La2ScGe2 (space group P4/mbm), neutral La interstitial, 30-atom cell, from the pure elements
functional: vdW-DF3-opt2
remark: doubtful: it includes the strain energy of another functional's geometry
formation energy E_f: 2.85 eV

Bi2Sb4Se4Te5 (space group P1, triclinic), neutral selenium-on-antimony antisite defect (Se_Sb) (site 2 of 4), 30-atom cell, from the pure elements
functional: SevenNet-l3i5+D3(BJ) (machine-learned potential)
formation energy E_f: 0.80 eV

Cd5HgS3Se3 (space group P3m1, trigonal), neutral cadmium-on-mercury antisite defect (Cd_Hg), 48-atom cell, from the pure elements
functional: r2SCAN
formation energy E_f: -1.05 eV

Ta3V2C5 (space group R-3m, rhombohedral), neutral tantalum vacancy (Vac_Ta) (site 1 of 2), 40-atom cell, from the pure elements
functional: HSE06
remark: doubtful: it includes the strain energy of another functional's geometry
formation energy E_f: 4.26 eV

Rb2PdH6 (space group Fm-3m, cubic), neutral rubidium self-interstitial (Rb_i), 36-atom cell, from the pure elements
functional: vdW-DF-cx
remark: doubtful: it includes the strain energy of another functional's geometry
formation energy E_f: 0.29 eV

Ir3Ni7 (space group C2/m, monoclinic), neutral nickel vacancy (V_Ni) (site 2 of 4), 30-atom cell, Ir-rich
functional: r²SCAN+SOC
remark: doubtful: it includes the strain energy of another functional's geometry
formation energy E_f: 1.70 eV

TaNb7As3P5 (space group C2, monoclinic), neutral niobium-on-arsenic antisite defect (Nb_As) (next to 6 Nb), 32-atom cell, from the pure elements
functional: optB88-vdW
remark: doubtful: it includes the strain energy of another functional's geometry
formation energy E_f: 4.03 eV

Pb2SnSeTe2 (space group P1, triclinic), neutral selenium vacancy (V_Se) (next to 4 Pb and 2 Sn), 24-atom cell, from the pure elements
functional: PBEsol
remark: doubtful
formation energy E_f: 2.17 eV